Calculated properties

r2SCAN gives an H atom (neighbours In at 1.85 Å (which has 4 O), In at 2.00 Å (5 O); nearest O at 2.48 and 2.65 Å) at an O vacancy holding two H (charge 0; as two H on metals; the missing O was bonded to 1 In, 1 Ga and 1 Zn; nearest metals Ga at 1.7 Å, Zn at 2.1 Å, In at 2.2 Å, Zn at 3.4 Å and Ga at 3.5 Å) in a-InGaZnO (In:Ga:Zn = 2:1:2) (remark: such values missed their lab check, which had only other elements; a learned potential made the glass) an electric quadrupole coupling constant C_Q of the ²H nucleus of 0.060 MHz and an electric-field-gradient (EFG) asymmetry η of 0.14.
HSE06 on r2SCAN geometries gives an H atom (neighbours Ga at 1.64 Å (which has 3 O), Zn at 1.74 Å (3 O); nearest O at 2.60 and 2.80 Å) at an O vacancy holding two H (charge 0; as two H on metals; the missing O was bonded to 1 Ga and 3 Zn; nearest metals Ga at 1.6 Å, Zn at 2.1 Å, Zn at 2.2 Å, Zn at 3.0 Å and Zn at 3.5 Å) in non-crystalline Ga-Zn oxide of metal composition Ga:Zn = 1:5 (remark: such values missed their lab check, which had only other elements; a learned potential made the glass; includes a lasting rearrangement of the glass) an electric quadrupole coupling constant C_Q of the ²H nucleus of 0.064 MHz and an electric-field-gradient (EFG) asymmetry η of 0.46.
LAK on r2SCAN geometries predicts that an H atom (neighbours Zn at 1.67 Å (which has 3 O), Zn at 1.70 Å (4 O); nearest O at 2.59 and 2.60 Å) at an O vacancy holding one H (charge -1; as H on metal; the missing O was bonded to 4 Zn; nearest metals Zn at 1.7 Å, Zn at 1.8 Å, Zn at 1.9 Å, Zn at 2.1 Å and Zn at 3.2 Å) in amorphous In-Zn oxide (In:Zn = 1:5) (remark: such values missed their lab check, which had only other elements; a learned potential made the glass; it may ionize in a larger cell; metals trap two of the electrons, and in HSE06 such forms are almost never as stable as charge +1) has an electric quadrupole coupling constant C_Q of the ²H nucleus of 0.084 MHz and an electric-field-gradient (EFG) asymmetry η of 0.05.
HSE06 on r2SCAN geometries gives an H atom (neighbours Zn at 1.64 Å (which has 3 O), In at 2.08 Å (6 O); nearest O at 2.41 and 2.65 Å) at an O vacancy with one H 4.2 Å away (charge -1; as H on metal; the missing O was bonded to 2 In, 1 Ga and 1 Zn; the metals nearest to the vacant site are In at 1.6 Å, In at 2.0 Å, Zn at 2.2 Å, Ga at 3.3 Å and Ga at 3.4 Å) in InGaZnO₄ in the amorphous state (remark: such values missed their lab check, which had only other elements; a learned potential made the glass; metals trap two of the electrons, and in HSE06 such forms are almost never as stable as charge +1) an electric quadrupole coupling constant C_Q of the ²H nucleus of 0.073 MHz and an electric-field-gradient (EFG) asymmetry η of 0.06.
LAK on r2SCAN geometries predicts that an H atom (of a hydroxyl; nearest O at 1.032 and 1.47 Å; its O has Ga at 1.90 Å (which has 4 O), Zn at 1.97 Å (4 O)) at interstitial H (charge +1; as a hydroxyl; nearest metals Ga at 2.3 Å, Zn at 2.3 Å, Ga at 2.7 Å, Ga at 3.0 Å and Ga at 3.6 Å) in non-crystalline Ga-Zn oxide of metal composition Ga:Zn = 5:1 (remark: such values missed their lab check, which had only other elements; a learned potential made the glass) has an electric quadrupole coupling constant C_Q of the ²H nucleus of 0.127 MHz and an electric-field-gradient (EFG) asymmetry η of 0.19.
HSE06 on r2SCAN geometries gives an H atom (neighbours In at 1.75 Å (which has 4 O), Zn at 1.89 Å (4 O); nearest O at 2.25 and 2.69 Å) at an O vacancy holding two H (charge +2; as one H on metal and a hydroxyl; the missing O was bonded to 3 In and 1 Zn; nearest metals Zn at 1.7 Å, In at 2.0 Å, In at 2.6 Å, In at 3.0 Å and In at 3.6 Å) in amorphous In-Zn oxide (In:Zn = 1:3) (remark: such values missed their lab check, which had only other elements; a learned potential made the glass) an electric quadrupole coupling constant C_Q of the ²H nucleus of 0.069 MHz and an electric-field-gradient (EFG) asymmetry η of 0.12.
r2SCAN predicts that an H atom (neighbours Ga at 1.52 Å (which has 3 O); nearest O at 2.54 and 2.80 Å) at an O vacancy holding one H (charge -1; as H on metal; the missing O was bonded to 3 Ga; nearest metals Ga at 1.6 Å, Ga at 1.7 Å, Ga at 2.2 Å, Zn at 3.3 Å and Ga at 3.5 Å) in amorphous Ga-Zn oxide (Ga:Zn = 2:1) (remark: such values missed their lab check, which had only other elements; a learned potential made the glass; metals trap two of the electrons) has an electric quadrupole coupling constant C_Q of the ²H nucleus of 0.085 MHz and an electric-field-gradient (EFG) asymmetry η of 0.03.
LAK on r2SCAN geometries predicts that an H atom (neighbours Ga at 1.62 Å (which has 3 O), Zn at 1.84 Å (3 O); nearest O at 2.77 and 2.85 Å) at an O vacancy holding one H (charge +1; as H on metal; the missing O was bonded to 1 Ga and 3 Zn; nearest metals Ga at 1.8 Å, Zn at 2.3 Å, Zn at 2.4 Å, Zn at 2.5 Å and Zn at 3.6 Å) in amorphous Ga-Zn oxide (Ga:Zn = 1:2) (remark: such values missed their lab check, which had only other elements; a learned potential made the glass) has an electric quadrupole coupling constant C_Q of the ²H nucleus of 0.092 MHz and an electric-field-gradient (EFG) asymmetry η of 0.03.